Calculated properties

Calculations on the (100) facet of Mg7In2Ga2 in #12 (slab thickness = 6.8 Å) with r²SCAN (remark: doubtful: it includes the strain energy of another functional's geometry) yield a γ_surf of 0.72 J m-2.